When a surface Ru atom (bonded to 6 Al and 4 Ru, and to C and S of the adsorbate; level with the adsorbate-free surface's top heavy atom) beside intact adsorbed COS on pristine RuAl(110) (coverage 1.00 per nm²) is calculated with r2SCAN ΔSCF on r2SCAN+rVV10 geometries (remark: its lab check passed, but had no case like this; at best metastable, as a reacted form is lower), the core-level Ru 3d5/2 binding-energy shift (relative to the substrate's own line) is 0.27 eV, the initial-state part of the Ru 3d5/2 shift (relative to the substrate's own line) is 0.30 eV and the final-state (screening) part of the Ru 3d5/2 shift (relative to the substrate's own line) is -0.03 eV.

When a Ru atom (bonded to 7 C, and to 4 Mo of the surface) of intact adsorbed (2,4-dimethylpentadienyl)(ethylcyclopentadienyl)ruthenium on bare Mo(110) (coverage 0.89 per nm²) is calculated with RPBE ΔSCF on r2SCAN+rVV10 geometries (remark: not checked against measurements; partly dissociated, with a bond stretched by over 18%; less sure for a transition metal in a compound), the core-level Ru 3d5/2 binding-energy shift (relative to Ru bonded to 10 C in gaseous Ru(EtCp)(dmpd), after adding the adsorbate-free surface's work function) is -1.28 eV.

We ran r2SCAN ΔSCF on r2SCAN+rVV10 geometries on a Ru atom (bonded to 4 O) of intact adsorbed RuO4 on fully oxygen-covered TiN(111), with the O adatoms extending the N sublattice and a third of them carrying H (coverage 1.08 per nm²) (remark: not checked against measurements; an idealized termination; partly dissociated, with a bond stretched by over 18%; a bond of the surface opens; less sure for a transition metal in a compound) and found that its core-level Ru 3d5/2 binding-energy shift (relative to Ru bonded to 4 O in gaseous RuO4, after adding the adsorbate-free surface's work function) is -10.35 eV, its initial-state part of the Ru 3d5/2 shift (relative to Ru bonded to 4 O in gaseous RuO4, after adding the adsorbate-free surface's work function) is -6.43 eV and its final-state (screening) part of the Ru 3d5/2 shift (relative to Ru bonded to 4 O in gaseous RuO4, after adding the adsorbate-free surface's work function) is -3.92 eV.

When a Ru atom (in C10H9Ru; bonded to 10 C) of reacted RuCp2 (split into C10H9Ru (on Co) and H (on Co)) on clean (0001) surface of cobalt (coverage 1.19 per nm²) is calculated with RPBE ΔSCF on r2SCAN+rVV10 geometries (remark: not checked against measurements; other products may be lower; less sure for a transition metal in a compound), the core-level Ru 3d5/2 binding-energy shift (relative to Ru bonded to 10 C in gaseous RuCp2, after adding the adsorbate-free surface's work function) is -0.44 eV.

When a Ru atom (in C8H8O2Ru; bonded to 6 C, and to 3 Cu of the surface) of reacted tricarbonyl(1,3-cyclohexadiene)ruthenium (split into C8H8O2Ru (on Cu) and CO (on Cu)) on clean (111) surface of copper (coverage 1.14 per nm²) is calculated with PBEsol ΔSCF on r2SCAN+rVV10 geometries (remark: not checked against measurements; other products may be lower; less sure for a transition metal in a compound), the core-level Ru 3d5/2 binding-energy shift (relative to Ru bonded to 7 C in gaseous Ru(chd)(CO)3, after adding the adsorbate-free surface's work function) is -1.92 eV.

When a Ru atom (bonded to 8 C, and to 3 Ru of the surface) of intact adsorbed RuCp2 on clean (0001) surface of ruthenium (coverage 0.99 per nm²) is calculated with PBEsol ΔSCF on r2SCAN+rVV10 geometries (remark: not checked against measurements; partly dissociated, with a bond stretched by over 18%; at best metastable, as a reacted form is lower; less sure for a transition metal in a compound), the core-level Ru 3d5/2 binding-energy shift (relative to Ru bonded to 10 C in gaseous RuCp2, after adding the adsorbate-free surface's work function) is -0.61 eV.

We ran HSE06 ΔSCF on r2SCAN+rVV10 geometries on a Ru atom (in a molecule with no bond to the surface; bonded to 7 C) of intact adsorbed tricarbonyl(1,3-cyclohexadiene)ruthenium on am-SiO2 with a surface OH concentration of 4.1 per nm² (coverage 0.69 per nm²) (remark: not checked against measurements; one small patch, and a learned potential made the glass; the surface is metastable, as it has a lower form; less sure for a transition metal in a compound) and found that its core-level Ru 3d5/2 binding-energy shift (relative to Ru bonded to 7 C in gaseous Ru(chd)(CO)3) is -0.30 eV.